{"compound": "(110) SnSrGeO5 surface", "space_group": "C2/c, No. 15", "system": "terminated by O over Sr, from the bulk band edges", "method": "r2SCAN meta-GGA", "valence band maximum below the vacuum level [eV]": 7.65}
{"compound": "MgV4O10·4H2O", "space_group": "P-1", "system": "(101) surface, ending in OH over H, from the bulk band edges", "method": "HSE06 hybrid DFT", "valence band maximum below the vacuum level [eV]": 6.76}
{"compound": "(100) double perovskite Ti2FeCaO6 surface", "system": "terminated by Ca2Fe2O4 over 3 O, from the bulk band edges", "method": "r²SCAN+U", "valence band maximum below the vacuum level [eV]": 3.55}
{"compound": "(001) orthorhombic lead(II) zirconate surface", "system": "terminated by Pb2O2 over 2 O, from the bulk band edges", "method": "r2SCAN meta-GGA", "valence band maximum below the vacuum level [eV]": 4.81}
{"compound": "(100) Cd2MgSe2S surface", "space_group": "Cmc21, No. 36", "system": "terminated by CdSe over MgS, from the bulk band edges", "method": "r²SCAN+rVV10", "valence band maximum below the vacuum level [eV]": 6.48}
{"compound": "(001) ZnBa2S3 surface", "space_group": "Pnma, No. 62", "system": "terminated by Ba over S, from the bulk band edges", "method": "r²SCAN+rVV10", "valence band maximum below the vacuum level [eV]": 4.24}
{"compound": "(010) Al10Ge2O19 surface", "space_group": "Cmc21, No. 36", "system": "terminated by AlO2 over Al, from the bulk band edges", "method": "HSE06 hybrid DFT", "valence band maximum below the vacuum level [eV]": 8.68}
{"compound": "(110) ordered In0.75Al0.25P surface", "space_group": "P-43m, No. 215", "system": "terminated by P over 2 In, from the bulk band edges", "method": "r2SCAN meta-GGA", "valence band maximum below the vacuum level [eV]": 5.52}